First-principles data

SrSn2Se3 in P-3m1, no. 164, (10-10) surface, 14.8 Å thick layer | HSEsol | calculated smallest direct gap: 0.967 eV
CaMg14Zr in P-6m2, no. 187, neutral antisite Ca on the Mg sublattice (Ca_Mg) (next to 2 Ca and 10 Mg), 32-atom host supercell, chemical potentials taken from the elemental phases | DFT-LDA (remark: doubtful: it includes the strain energy of another functional's geometry) | formation energy: 0.13 eV
SnSi3C in Imm2, no. 44, N-on-C substitution (N_C) (next to 4 Sn), substituted fraction x = 1/10 | r²SCAN | density of states within about 0.4 eV of the Fermi level: 0.138 states/eV per atom
MgZrSb2 in P-3m1, (10-10) surface, 10.6 Å film | DFT-LDA | density of states within about 0.2 eV of the Fermi level: 0.367 states/eV per atom
Hf2TiC3 in P-3m1, no. 164, Si-on-C substitution (Si_C) (site 3 of 4), substituted fraction x = 1/24 | PET-MAD-S 1.6 (machine-learned potential) | substitution energy: 3.52 eV
Sc4Pd2AuGa in R-3m, no. 166, (10-10) surface, 5.4 Å thick layer | PET-OMat-S (machine-learned potential) | surface energy: 1.22 J/m2
Cd2Zn4S3Se3 in Pm, no. 6, neutral vacant S site (Va_S) (site 2 of 3), cell size N_atoms = 24 | r2SCAN+D4 | calculated widest gap near the Fermi level: 1.653 eV | calculated gap between filled and empty levels: 1.653 eV
Y2SiS in I41/amd, no. 141, Cl-on-S substitution (Cl_S), Cl doping level: 6.25% | DFT-LDA | density of states within about 0.4 eV of the Fermi level: 0.246 states/eV per atom
LaAg2Al2 in I4/mmm, no. 139, In-on-Ag substitution (In_Ag), In doping level: 25% | GGA-PBEsol | density of states within about 0.4 eV of the Fermi level: 0.471 states/eV per atom
AcOBr in P4/nmm, no. 129, (100) surface, 10.7 Å thick layer | HSE | ionization energy: 6.14 eV
Li7TaO6 in R3, no. 146, S-on-O substitution (S_O) (6-fold site), substituted fraction x = 1/24 | HSE | calculated widest gap near the Fermi level: 5.118 eV | calculated gap between filled and empty levels: 5.118 eV
Zr2CoGa in P21/m, no. 11, (010) surface, 7.5 Å thick layer | r2SCAN+rVV10 | density of states within about 0.2 eV of the Fermi level: 0.879 states/eV per atom
TaPd in P4/mmm, no. 123, (110) surface, 7.9 Å thick layer | DFT-LDA (remark: doubtful: it includes the strain energy of another functional's geometry) | surface energy: 2.81 J/m2
Ca3IrIn3Ge2 in P-62m, (10-10) surface, 19.0 Å film | r2SCAN+SOC (remark: doubtful: it includes the strain energy of another functional's geometry) | surface energy: 0.95 J/m2
TiGe2, (0001) film, about 11 Å thick | HSE12s | calculated band gap: 0.00 eV
Hf8NbC6 in C2/m | HSE | density of states within about 0.4 eV of the Fermi level: 0.380 states/eV per atom
HfW3Pd4Si4 in Pm | HSE12 | calculated band gap: 0.00 eV
InGa4Sb5 in I-4, (100) surface, 9.8 Å film | HISS+SOC | electron affinity: 3.94 eV
MgZrCo in Cmcm, no. 63 | DFT-LDA | density of states within about 0.4 eV of the Fermi level: 0.721 states/eV per atom
TaCo8 in I4/mmm, no. 139 | r2SCAN+rVV10 | density of states within about 0.4 eV of the Fermi level: 0.943 states/eV per atom | spin polarisation near the Fermi level: -61.04 % | largest spin moment on one atom: 1.694 μB
LaYO3 in R-3 | GGA-PBEsol | volume: 15.7 Å³/atom
Mn6Ga5 in P63/mmc, neutral Ga vacancy (next to 2 Ga and 6 Mn), 44-atom cell, Ga-rich | r²SCAN | formation energy: 0.76 eV
Sr3Sc4O9 in R3, no. 146, Ca-on-Sc substitution (Ca_Sc) (site 2 of 4), substituted fraction x = 1/8 | HSE | calculated widest gap near the Fermi level: 4.275 eV | calculated gap between filled and empty levels: 0.561 eV | net spin moment of the cell: 1 μB | largest spin moment on one atom: 0.286 μB
RuTlF6 in R-3m, no. 166, (11-20) surface, 7.7 Å thick layer | DFT-LDA | ionization energy: 7.77 eV
ordered Hf0.5Zr0.5In0.5Al0.5 in P4mm, no. 99, neutral antisite In on the Al sublattice (In_Al), cell size N_atoms = 32 | r²SCAN | mean outward shift of the defect site's first shell of neighbours: 0.038 Å | largest shift of a host atom: 0.042 Å
ordered Ta0.5Nb0.5W2Mo5 in P4/mmm, no. 123 | TM | volume: 15.9 Å³/atom
Ba3Ca in P4/mmm | GGA-PBEsol (remark: doubtful) | mean Fermi velocity: 2.175 10⁵ m/s
WMo8 in I4/mmm, no. 139, neutral O in an interstitial position (O_i), W-rich case, periodic cell with 27 atoms | r²SCAN | formation energy: 0.17 eV
Y8PtSe3S4 in R-3m, no. 166, neutral H in an interstitial position (H_i), cell size N_atoms = 32 | r²SCAN | largest shift of a host atom: 0.034 Å
HfCuAl2 in P4/mmm, no. 123 | r²SCAN | lattice constant a: 4.006 Å | lattice constant c: 3.947 Å
MgPd5Zn2 in I4/mmm, (100) surface, 10.2 Å film | GGA-PBEsol | work function: 4.60 eV
Ba3AuGa in Fmmm, neutral Ga vacancy, 30-atom cell, from the pure elements | r2SCAN+SOC | formation energy: 1.82 eV